Calculated properties

gas-phase dissociative ionization e⁻ + Sn(OEt)4 → Sn(OEt)3 + OEt⁺ (rearranged) + 2 e⁻; B2GP-PLYP-D3(BJ)//ωB97X-D3(BJ) (remark: not checked against measurements); Eth (thermochemical, 0 K): 9.52 eV
gas-phase ion-pair formation e⁻ + AlCl2(NMe2) → AlCl2⁻ + NMe2⁺ (rearranged) + e⁻; ωB97M-V//ωB97X-D3(BJ) (remark: not checked against measurements); Eth (thermochemical, 0 K): 7.38 eV
the gas-phase ion-pair formation e⁻ + Fe(chd)(CO)3 → Fe(CO)3⁻ + chd⁺ + e⁻, chd: 1,3-cyclohexadiene; r²SCAN-D4//ωB97X-D3(BJ) (remark: not checked against measurements; the double hybrid and the other functionals disagree; a ground state's spin is unsure); Eth (thermochemical, 0 K): 8.55 eV
gas-phase ion-pair formation e⁻ + CoF(iPr-amd) → Co(iPr-amd)⁺ + F⁻ + e⁻, iPr-amd: N,N'-diisopropylacetamidinato; r²SCAN-D4//ωB97X-D3(BJ) (remark: not checked against measurements); Eth (thermochemical, 0 K): 8.10 eV
the gas-phase dissociative electron attachment e⁻ + Mg(EtCp)(NH2) → Mg(NH2)⁻ + EtCp; r²SCAN-D4//ωB97X-D3(BJ) (remark: not checked against measurements); Eth (thermochemical, 0 K): 2.39 eV
gas-phase ion-pair formation e⁻ + Co(NMe2)2 → Co(NMe2)⁻ + NMe2⁺ (rearranged) + e⁻; CCSD(T)//ωB97X-D3(BJ) (remark: not checked against measurements); Eth (thermochemical, 0 K): 7.86 eV
gas-phase dissociative electron attachment e⁻ + Ta(NEt)I3 → TaI3⁻ + NEt; CCSD(T)//ωB97X-D3(BJ) (remark: not checked against measurements; a large triples correction); Eth (thermochemical, 0 K): 4.54 eV
the gas-phase dissociative electron attachment e⁻ + InCpCl2 → InCpCl⁻ + Cl; PBE0-D3(BJ)//ωB97X-D3(BJ) (remark: not checked against measurements); Eth (thermochemical, 0 K): 0.64 eV
gas-phase dissociative ionization e⁻ + HfCl3(SMe) → HfCl3 + SMe⁺ (rearranged) + 2 e⁻; CCSD(T)//ωB97X-D3(BJ) (remark: not checked against measurements); Eth (thermochemical, 0 K): 11.75 eV
gas-phase dissociative ionization e⁻ + GeMe3(NMe2) → GeMe3 + NMe2⁺ (rearranged) + 2 e⁻; r²SCAN-D4//ωB97X-D3(BJ) (remark: not checked against measurements); Eth (thermochemical, 0 K): 8.93 eV
gas-phase dissociative ionization e⁻ + BCl2(OSiMe3) → BCl(OSiMe3)⁺ + Cl + 2 e⁻; CCSD(T)//ωB97X-D3(BJ) (remark: not checked against measurements); Eth (thermochemical, 0 K): 11.06 eV
gas-phase dissociative ionization e⁻ + P(NEtMe)2(OH) → P(NEtMe)2 + OH⁺ + 2 e⁻; B2GP-PLYP-D3(BJ)//ωB97X-D3(BJ) (remark: not checked against measurements); Eth (thermochemical, 0 K): 17.02 eV
gas-phase dissociative ionization e⁻ + CrO2(NEtMe)2 → CrO(NEtMe)2 + O⁺ + 2 e⁻; ωB97M-V//ωB97X-D3(BJ) (remark: not checked against measurements; the double hybrid and the other functionals disagree); Eth (thermochemical, 0 K): 18.32 eV
gas-phase dissociative ionization e⁻ + BMe3(SMe2) → BMe3 + Me2S⁺ + 2 e⁻; CCSD(T)//ωB97X-D3(BJ) (remark: not checked against measurements); Eth (thermochemical, 0 K): 8.98 eV
gas-phase dissociative electron attachment e⁻ + Sn(hmds)(OH) → Sn(hmds) + OH⁻, hmds: bis(trimethylsilyl)amido; r²SCAN-D4//ωB97X-D3(BJ) (remark: not checked against measurements); Eth (thermochemical, 0 K): 2.33 eV
gas-phase GeH3⁺ formation via e⁻ + Ge(GeH3)Cl3 → GeCl3 + GeH3⁺ + 2e⁻; CCSD(T)//ωB97X-D3(BJ) (remark: not checked against measurements); Eth (thermochemical, 0 K): 10.93 eV